[HSE06 hybrid DFT] NbGe, slab cut parallel to the (001) plane, ca. 10 Å thick, outermost niobium exchanged for manganese (remark: doubtful: the result may owe much to the strain of another method's geometry): work function = 4.21 eV
[HSEsol] Rh₃Ni(110) slab (Pmmm, orthorhombic), thickness t = 4.3 Å (remark: doubtful): work function = 5.03 eV
[DFT (PBEsol)] Ta₄IrCo(101) slab (P4/mcc, tetragonal), thickness t = 7.8 Å: work function = 4.48 eV
[HSE06 hybrid DFT] CaTaGe (P4/nmm), (101) surface, 3.6 Å film: work function = 2.38 eV
[HISS] TiRhPtZn(100) slab (I4̄m2, tetragonal), thickness t = 4.0 Å (remark: doubtful): work function = 4.68 eV
[DFT (PBEsol)] HfTa6Mo2 (C2/m), (001) surface, 9.4 Å film: work function = 3.85 eV
[HSE06 hybrid DFT] Ca3PtGa3Sn2 (P-62m), (10-10) surface, 12.5 Å film (remark: doubtful): work function = 3.35 eV
[HISS] SrMg2Rh2 (P4/mbm), (100) surface, 11.6 Å film: work function = 3.76 eV
[vdW-DF-cx] SrRuGe₃(100) slab (I4mm, tetragonal), thickness t = 13.3 Å: work function = 3.55 eV
[GAM] MnCoPtAl(110) slab (F4̄3m, cubic), thickness t = 8.4 Å: work function = 4.54 eV
[HSE12s] VCr₈(110) slab (I4/mmm, tetragonal), thickness t = 12.0 Å: work function = 4.74 eV
[DFT (PBEsol)] AuSn₄Sb₂(100) slab (C2/m, monoclinic), thickness t = 17.8 Å: work function = 4.28 eV